Computed values

formula  space group  case  experiment  method  remark  result
rhombohedral WS2  -  -  -  PET-OMAD-S+D3(BJ) (machine-learned potential)  -  lowest Γ-point phonon frequency excluding acoustic modes (imaginary reported as negative) 290.6 1/cm
chalcopyrite ZnGeAs2  -  under uniaxial strain of +1% in the [001] direction  -  DFT (PBE)  -  lowest Γ-point phonon frequency excluding acoustic modes (imaginary reported as negative) 66.51 1/cm
GaIn2As3  P3m1  +1.5% (0001) biaxial strain  -  PET-OMat-S+D3(BJ) (machine-learned potential)  -  lowest Γ-point phonon frequency excluding acoustic modes (imaginary reported as negative) 38.01 1/cm
Al3GaPd2  Fmm2  -  -  PET-OMat-S (machine-learned potential)  -  lowest Γ-point phonon frequency excluding acoustic modes (imaginary reported as negative) 68.11 1/cm
1T-RhTe2  P-3m1  +2.4% (0001) biaxial strain  -  DFT (PBE)  -  lowest Γ-point phonon frequency excluding acoustic modes (imaginary reported as negative) 97.79 1/cm
GaIn3NAs3  Pmm2  -  -  DFT (PBEsol)  -  lowest Γ-point phonon frequency excluding acoustic modes (imaginary reported as negative) 39.14 1/cm
VCsBr3  P63/mmc  +4.5% (10-10) biaxial strain  -  SevenNet-l3i5 (machine-learned potential)  not the ground state  lowest Γ-point phonon frequency excluding acoustic modes (imaginary reported as negative) 17.10 1/cm
ZrNbO4  P-4m2  -  -  DFT (PBEsol)  -  lowest Γ-point phonon frequency excluding acoustic modes (imaginary reported as negative) 69.45 1/cm
ThSbSe  P4/nmm  -  -  r2SCAN meta-GGA  -  lowest Γ-point phonon frequency excluding acoustic modes (imaginary reported as negative) 56.64 1/cm
Bi3TiHfCu  Pmm2  -  -  PET-OMat-S (machine-learned potential)  -  lowest Γ-point phonon frequency excluding acoustic modes (imaginary reported as negative) 48.97 1/cm
Zn2TeS  P-4m2  -  -  DFT (PBE)  -  lowest Γ-point phonon frequency excluding acoustic modes (imaginary reported as negative) 66.69 1/cm
Al3SbAs2  P3m1  sheared by +4.5% between the [11-20] and [1-100] axes  -  DFT (PBE)  -  lowest Γ-point phonon frequency excluding acoustic modes (imaginary reported as negative) 51.73 1/cm
CsGeI2Br  Pmmm  +1% (001) biaxial strain  -  PET-OMAD-S (machine-learned potential)  -  lowest Γ-point phonon frequency excluding acoustic modes (imaginary reported as negative) -100.5 1/cm
GeSn5N8  Pm  -  -  PET-OMAD-S+D3(BJ) (machine-learned potential)  -  lowest Γ-point phonon frequency excluding acoustic modes (imaginary reported as negative) -148.2 1/cm
KO3Cl  R3m  on the lattice of KO3Br  unstrained KO3Cl (P21/m): size of the birefringence 0.115 (at 589 nm); unstrained KO3Cl (monoclinic, P21/m): refractive index 1.409 (at 589 nm, lower of two listed indices)  DFT (PBE)  -  lowest Γ-point phonon frequency excluding acoustic modes (imaginary reported as negative) 63.50 1/cm; average ε_∞ 2.267; zero-frequency electronic refractive index (directional average) 1.506; optical anisotropy Δn (n_e − n_o) -0.122
HgAc4LiGe2  R-3m  -  -  PET-MAD-S 1.6 (machine-learned potential)  -  lowest Γ-point phonon frequency excluding acoustic modes (imaginary reported as negative) 45.99 1/cm
beta-Sn3N4  P63/m  -  -  DFT (PBE)  -  lowest Γ-point phonon frequency excluding acoustic modes (imaginary reported as negative) 54.84 1/cm
ZrTiCaBaO6  F-43m  -  -  rigid-ion Morse (force field)  -  lowest Γ-point phonon frequency excluding acoustic modes (imaginary reported as negative) -112.4 1/cm
CdPSe3  -  sheet  -  PET-MAD-S 1.6+D3(BJ) (machine-learned potential)  -  lowest Γ-point phonon frequency excluding acoustic modes (imaginary reported as negative) 16.70 1/cm
2H-SnS2  P-3m1  +1.8% shear strain between [1-100] and [0001]  -  PBE+D3(BJ)  -  lowest Γ-point phonon frequency excluding acoustic modes (imaginary reported as negative) 201.0 1/cm
Ir2Pd  I4/mmm  -4.5% uniaxial strain along [001]  -  PET-MAD-S 1.6 (machine-learned potential)  -  lowest Γ-point phonon frequency excluding acoustic modes (imaginary reported as negative) 130.4 1/cm
HfSi5C6  P3m1  -  -  DFT (PBEsol)  -  lowest Γ-point phonon frequency excluding acoustic modes (imaginary reported as negative) 15.59 1/cm
Mo3SnS8  P-6m2  -  -  GFN1-xTB (tight binding)  doubtful: it relaxed to a cell whose proportions differ from the given one's by over 8%  lowest Γ-point phonon frequency excluding acoustic modes (imaginary reported as negative) 11.74 1/cm
Co3PtSiS2  R-3m  -  -  MACE-MPA-0 (machine-learned potential)  -  lowest Γ-point phonon frequency excluding acoustic modes (imaginary reported as negative) -113.1 1/cm
Cd3Se2Te  P3m1  -  -  r2SCAN meta-GGA  -  lowest Γ-point phonon frequency excluding acoustic modes (imaginary reported as negative) 27.45 1/cm
GaIn2Sb3  Imm2  -  -  PET-OMAD-S (machine-learned potential)  -  lowest Γ-point phonon frequency excluding acoustic modes (imaginary reported as negative) 43.70 1/cm
Ni2Ta  I4/mmm  +2.25% (100) biaxial strain  -  MACE-MPA-0 (machine-learned potential)  -  lowest Γ-point phonon frequency excluding acoustic modes (imaginary reported as negative) 135.4 1/cm
orthorhombic PtSi  Pnma  at 12 GPa  -  PET-MAD-S 1.6 (machine-learned potential)  -  lowest Γ-point phonon frequency excluding acoustic modes (imaginary reported as negative) 23.68 1/cm
NiAs-type CrSb  -  -  -  DFT (PBEsol)  -  lowest Γ-point phonon frequency excluding acoustic modes (imaginary reported as negative) 140.9 1/cm
IrVSi  F-43m  -  -  PET-OMat-S (machine-learned potential)  -  lowest Γ-point phonon frequency excluding acoustic modes (imaginary reported as negative) 246.7 1/cm
YGa2InN4  I-4m2  -  -  MACE-MPA-0 (machine-learned potential)  -  lowest Γ-point phonon frequency excluding acoustic modes (imaginary reported as negative) -257.2 1/cm
2H-TaS2  P63/mmc  -  -  r2SCAN+rVV10  -  lowest Γ-point phonon frequency excluding acoustic modes (imaginary reported as negative) 25.27 1/cm